First-principles data

formula; case; method; remark; result
amorphous Si3N4 with 4.3 NH2 and 4.3 NH per nm²; "reaction N-H* + Ru(tmm)(CO)3 → N-Ru(CO)3(tmm·H)* (Ru(tmm)(CO)3 = tricarbonyl(trimethylenemethane)ruthenium) at a full inhibitor layer of 1,2-ethanedithiol (bound by ethanedithiol + NH2* → C2H5S2* + NH3; 3.4 per nm²), less one molecule per cell,, 1.16 nm² cell"; rev-vdW-DF2//r2SCAN+rVV10; "not checked against measurements; its edge-sharing tetrahedra may be unusually reactive; one patch of a glass that a learned potential made; the reference layer relaxed to a lower form; the slab has a lower form"; reaction energy from the separated reactants to the adsorbed products 0.44 eV
bare W(110) surface; "reaction Hf(NMe2)4 → C8H23HfN4* + H* (by C-H scission; Hf(NMe2)4 = tetrakis(dimethylamido)hafnium) at a full inhibitor layer of acetone (bound by acetone → C3H5O* + ½ H2; 4.7 per nm²), supercell area of 1.48 nm²"; r2SCAN+rVV10; "not checked against measurements; a product has no bond to the surface, and might desorb"; reaction energy from the separated reactants to the adsorbed products 0.17 eV
disordered RuO2 layer on Ru(0001), with 3.8 OH per nm² (a model of ruthenium's native oxide); "reaction Hf(NEtMe)4 → C12H31HfN4* + H* (by C-H scission; Hf(NEtMe)4 = tetrakis(ethylmethylamido)hafnium), 1.57 nm² cell"; rev-vdW-DF2//r2SCAN+rVV10; "not checked against measurements; its electronic state is in doubt; one patch of a glass that a learned potential made"; reaction energy from the separated reactants to the adsorbed products -2.14 eV
F-terminated amorphous Al2O3 (7.2 F nm⁻²); "reaction F* + HfCl4 → Cl* + HfFCl3 at a full inhibitor layer of aniline (bound by aniline → aniline*; 0.9 per nm²), supercell area of 1.11 nm²"; optB88-vdW//r2SCAN+rVV10; "not checked against measurements; in the adsorbed product the ligand only bridges to the surface; one patch of a glass that a learned potential made; the slab has a lower form"; reaction energy from the separated reactants to the adsorbed products -1.29 eV
bare Mo(110) surface; "reaction Mo(CO)6 → Mo(CO)5* + CO* at a full inhibitor layer of diethyl sulfide (bound by Et2S → C2H5S* + C2H5*; 2.6 per nm²), supercell area of 1.54 nm²"; optB88-vdW//r2SCAN+rVV10; "not checked against measurements; other bonds change too; the inhibitors move aside, over an unknown barrier"; reaction energy from the separated reactants to the adsorbed products -1.68 eV
clean (100)-oriented TiN surface; "reaction Ru(tmm)(CO)3 → Ru(tmm)(CO)2* + CO* (Ru(tmm)(CO)3 = tricarbonyl(trimethylenemethane)ruthenium) at a full inhibitor layer of pentanenitrile (bound by BuCN → C5H8N* + ½ H2; 2.8 per nm²), supercell area of 1.78 nm²"; rev-vdW-DF2//r2SCAN+rVV10; not checked against measurements; reaction energy from the separated reactants to the adsorbed products -0.01 eV
(-111) facet of monoclinic HfO2 bearing 2.3 terminal and 2.3 bridging hydroxyl (OH) groups per square nanometer; "reaction [C4H9S]* + HfCl4 → Cl* + [C4H9S]HfCl3* at a full inhibitor layer of butanethiol (bound by BuSH + OH* → C4H9S* + H2O; 3.8 per nm²), supercell area of 1.31 nm²"; ωB97M-V//r2SCAN+rVV10; not checked against measurements; net reaction energy with reactants and products at infinite separation 0.56 eV
amorphous MoO3 with 4.1 OH/nm² (model of the native oxide on Mo); "reaction O-H* + Ru(EtCp)2 → O-Ru(EtCp)* + EtCpH (Ru(EtCp)2 = bis(ethylcyclopentadienyl)ruthenium) at a full inhibitor layer of ethanol (bound by EtOH + OH* → C2H5O* + H2O; 3.4 per nm²), supercell area of 1.46 nm²"; optB88-vdW//r2SCAN+rVV10; "not checked against measurements; one patch of a glass that a learned potential made"; "reaction energy from the separated reactants to the adsorbed products -1.04 eV; net reaction energy with reactants and products at infinite separation 0.21 eV"
amorphous SiO2 with 4.1 OH/nm²; "reaction [C8H17O3P]H* + Hf(NMe2)4 → [C8H17O3P]Hf(NMe2)3* + HNMe2 (Hf(NMe2)4 = tetrakis(dimethylamido)hafnium) at a full inhibitor layer of octylphosphonic acid (bound by OctPO3H2 + OH* → PC8H18O3* + H2O; 4.1 per nm²), less one molecule per cell,, supercell area of 1.45 nm²"; ωB97M-V//r2SCAN+rVV10; "not checked against measurements; one patch of a glass that a learned potential made; the reference layer relaxed to a lower form; the slab has a lower form"; reaction energy from the separated reactants to the adsorbed products -1.85 eV
AlN(0001), with NH2 on three in four of the top Al atoms and NH3 on the rest, carrying the product of N-H* + Mo(NMe2)4 → N-Mo(NMe2)3* + HNMe2; reaction Mo(NMe2)3* + H2 → MoH(NMe2)2* + HNMe2, supercell area of 1.00 nm²; HSE06-D3(BJ)//r2SCAN+rVV10; "not checked against measurements; the gaseous product is hardly bound there; the polar slab has an unscreened field; the precursor's own reaction is doubtful; the reference surface relaxed to a lower form"; reaction energy from the separated reactants to the adsorbed products 0.42 eV
dimerized Ge(100)-(2×1) surface saturated with one H atom per dimer atom; reaction Ge-H* + SiHCl3 → Ge-Cl* + SiH2Cl2, supercell area of 1.28 nm²; rev-vdW-DF2//r2SCAN+rVV10; not checked against measurements; "reaction energy from the separated reactants to the adsorbed products -0.15 eV; net reaction energy with reactants and products at infinite separation 0.09 eV; byproduct desorption energy, E_des 0.23 eV"
bare Ru(10-10) surface; "reaction MoO2Cl2 → MoOCl2* + O* at a full inhibitor layer of aniline (bound by aniline → C6H6N* + ½ H2; 3.3 per nm²), supercell area of 0.92 nm²"; rev-vdW-DF2//r2SCAN+rVV10; "not checked against measurements; its electronic state is in doubt; r2SCAN+rVV10's magnetism here may be an artefact; the inhibitors move aside, over an unknown barrier"; reaction energy from the separated reactants to the adsorbed products -1.32 eV
bare TiSi2 (C54) (001); "reaction C6H9* + H2 → hexyne + H* at a full inhibitor layer of 3-hexyne (bound by hexyne → C6H9* + H*; 2.6 per nm²), supercell area of 1.57 nm²"; optB88-vdW//r2SCAN+rVV10; "r2SCAN+rVV10 missed its lab check on layers' densities and losses; other bonds change too; the slab has a lower form"; "reaction energy from the separated reactants to the adsorbed products -0.28 eV; net reaction energy with reactants and products at infinite separation 1.80 eV; byproduct desorption energy, E_des 2.08 eV"
bare Cu(111) surface; "reaction Hf(NMe2)4 → Hf(NMe2)3* + NMe2* (Hf(NMe2)4 = tetrakis(dimethylamido)hafnium) at a full inhibitor layer of isopropanol (bound by iPrOH → C3H7O* + ½ H2; 3.4 per nm²), less one molecule per cell,, supercell area of 1.48 nm²"; r2SCAN+rVV10; "not checked against measurements; the inhibitors move aside, over an unknown barrier"; reaction energy from the separated reactants to the adsorbed products -0.02 eV
Si(100)(2×1) saturated with one OH/H pair per dimer (all OH on one side of the row); reaction O-H* + Ru(dmbd)(CO)3 → O-Ru(CO)3(dmbd·H)* (Ru(dmbd)(CO)3 = tricarbonyl(2,3-dimethylbutadiene)ruthenium), supercell area of 1.18 nm²; HSE06-D3(BJ)//r2SCAN+rVV10; not checked against measurements; reaction energy from the separated reactants to the adsorbed products -0.38 eV
Co native oxide surface model: wurtzite CoO(0001), 5.7 OH/nm², all bridging; "reaction Ru(tmm)(CO)3 → C7H5O3Ru* + H* (by C-H scission, and then H2O leaves to the gas; Ru(tmm)(CO)3 = tricarbonyl(trimethylenemethane)ruthenium) at a full inhibitor layer of ethanol (bound by EtOH + OH* → C2H5O* + H2O; 5.7 per nm²), less one molecule per cell,, supercell area of 1.40 nm²"; HSE06-D3(BJ)//r2SCAN+rVV10; "not checked against measurements; other bonds change too; the inhibitors move aside, over an unknown barrier"; "reaction energy from the separated reactants to the adsorbed products 0.76 eV; net reaction energy with reactants and products at infinite separation 2.10 eV"
bare Co(0001) surface; "reaction Ru(tmm)(CO)3 → C7H5O3Ru* + H* (by C-H scission; Ru(tmm)(CO)3 = tricarbonyl(trimethylenemethane)ruthenium) at a full inhibitor layer of butanal (bound by butanal → C4H7O* + ½ H2; 6.1 per nm²), less one molecule per cell,, supercell area of 1.47 nm²"; r2SCAN+rVV10; "not checked against measurements; the inhibitors move aside, over an unknown barrier; the reference layer relaxed to a lower form"; reaction energy from the separated reactants to the adsorbed products 0.75 eV
amorphous Si2N2O with 1.7 NH2, 3.4 OH and 3.4 NH per nm²; reaction N-H* + Ru(dmbd)(CO)3 → N-Ru(CO)3(dmbd·H)* (Ru(dmbd)(CO)3 = tricarbonyl(2,3-dimethylbutadiene)ruthenium), 1.18 nm² cell; rev-vdW-DF2//r2SCAN+rVV10; "not checked against measurements; its edge-sharing tetrahedra may be unusually reactive; one patch of a glass that a learned potential made; the slab has a lower form"; reaction energy from the separated reactants to the adsorbed products 0.77 eV
Cu2O(100) with 5.6 bridging OH per nm² (a model of copper's native oxide), carrying the product of Mo(C6H6)2 → C12H11Mo* + H* (by C-H scission); reaction Mo(C6H6)(C6H5)* + H2 → Mo(C6H5)(H2)* + C6H6 (with the co-reactant's H-H bond parted), supercell area of 1.43 nm²; r2SCAN+rVV10; "not checked against measurements; the precursor's own reaction is doubtful"; net reaction energy with reactants and products at infinite separation 1.41 eV